First-principles data

rev-vdW-DF2//r²SCAN+rVV10 gives MeOH adsorbed on bare Ge(111), with adatoms and rest atoms (2×2) (coverage 0.60 per nm², intact) (remark: the same calculation in r2SCAN+rVV10 missed its lab check) an adsorption energy (negative if bound) of -0.37 eV.

optB88-vdW//rev-vdW-DF2 predicts that BH3 adsorbed on Mo(321) precovered with 1.8 acac per nm² (1.67 nm² cell, acac: acetylacetonate) (remark: the same calculation in rev-vdW-DF2 missed its lab check on clean surfaces; the layer has a lower arrangement that the search missed) has an adsorption energy (negative if bound) of -2.78 eV.

RPBE//rev-vdW-DF2 gives (CH3)3CNH2 adsorbed on (0001)-oriented Ru precovered with ethylbenzene at 1.3 × 10¹⁴ molecules/cm² (1.59 nm² cell, PhEt: ethylbenzene) (remark: the same calculation in rev-vdW-DF2 missed its lab check on clean surfaces) an adsorption energy (negative if bound) of -0.05 eV.

RPBE//rev-vdW-DF2 gives Rh(acac)(CO)2 adsorbed on Rh(211) precovered with 1.7 acac per nm² (1.78 nm² cell, acac: acetylacetonate) (remark: the same calculation in rev-vdW-DF2 missed its lab check on clean surfaces) an adsorption energy (negative if bound) of -0.99 eV.